DFT results

Pt₂GaBi in P2₁/m
functional: DFT-r2SCAN
formation energy: -0.47 eV/atom

Ga2Al in Cmmm
functional: DFT-r2SCAN
formation energy: 0.12 eV/atom

Ag2HgMnCl6 in R3
functional: r2SCAN+U+rVV10
formation energy: -0.93 eV/atom

Ra₂AcIrO₆ in C2/m
functional: DFT-r2SCAN
formation energy: -2.43 eV/atom

Sr₂Zn₆Sn₃ in P6̄2m
functional: DFT-r2SCAN
formation energy: -0.32 eV/atom

Ba₂SrAs₂ in P3̄m1
functional: r2SCAN+rVV10
formation energy: -1.29 eV/atom

C₇H₉CuIN in C2/c
functional: r2SCAN+rVV10
formation energy: -0.10 eV/atom

Sr₂Pd₂Cu in C2/c
functional: DFT-r2SCAN
formation energy: -0.48 eV/atom

LaPd₆In₆ in Immm
functional: DFT-r2SCAN
formation energy: -0.61 eV/atom

KGa(CO₃)₂ in R3̄
functional: DFT-r2SCAN
formation energy: -1.77 eV/atom

KSrP in Pnma
functional: r2SCAN+rVV10
formation energy: -0.93 eV/atom

Ti₄TaMn₅ in P4/mmm
functional: DFT-r2SCAN
formation energy: -0.12 eV/atom

Ba8Ag2In in C2/m
functional: DFT-r2SCAN
formation energy: -0.14 eV/atom

CuZnIrO₄ in Imma
functional: r2SCAN+U
formation energy: -1.09 eV/atom

Cs₂Ni₃PuF₁₂ in C2/m
functional: r2SCAN+U
formation energy: -2.90 eV/atom

Ti₇Cl₁₆ in P2₁/c
functional: r2SCAN+U
formation energy: -1.87 eV/atom

LaMg₄Zn₂ in P4₂/mnm
functional: DFT-r2SCAN
formation energy: -0.19 eV/atom

AgFe₃(CO₃)₄ in R32
functional: r2SCAN+U
formation energy: -1.47 eV/atom

PtTeS in P3m1
functional: r2SCAN+rVV10
formation energy: -0.38 eV/atom

Ti2SeS3 in R-3m
functional: r2SCAN+rVV10
formation energy: -1.45 eV/atom

V₅MoAl₂ in I4/mmm
functional: DFT-r2SCAN
formation energy: -0.21 eV/atom

LiMnGe₂O₆ in C2/c
functional: r2SCAN+U
formation energy: -2.01 eV/atom

HfF₄·3H₂O in P2₁/c
functional: r2SCAN+rVV10
formation energy: -2.17 eV/atom

ThPu₄H₁₀ in I4/mmm
functional: DFT-r2SCAN
formation energy: -0.62 eV/atom